Calculated properties

[HSE06] beta-gallia, V_O-Ca_Ga, charge 0, spin 1/2, on the O site with 3 Ga at a mean 1.91 Å and the Ga site with 6 O at a mean 2.00 Å, about C1 symmetry, nucleus: Ga with 3 O at 1.83 to 1.86 Å, with the most spin (remark: this charge is never the stable one): quadrupole coupling eQVzz/h of ⁶⁹Ga = 22.8 MHz, field-gradient asymmetry η = 0.26, net spin on the atom (in its Voronoi cell) = 0.476 electrons, net s spin on the atom (in its PAW sphere) = 0.118 electrons, net p spin on the atom (in its PAW sphere) = 0.126 electrons, net d spin on the atom (in its PAW sphere) = 0.010 electrons
[HSE06] wurtzite gallium(III) nitride, P_N-As_N, charge +1, spin 1/2, about C1 symmetry, nucleus: Ga with 3 N at 1.92 to 1.93 Å and 1 As at 2.29 Å, 2.29 Å from the atom with the most spin, the higher in isotropic coupling's size of 2 such: quadrupole coupling eQVzz/h of ⁶⁹Ga = 13.9 MHz, field-gradient asymmetry η = 0.16, net spin on the atom (in its Voronoi cell) = 0.001 electrons, net s spin on the atom (in its PAW sphere) = -0.002 electrons, net p spin on the atom (in its PAW sphere) = -0.004 electrons, net d spin on the atom (in its PAW sphere) = 0.003 electrons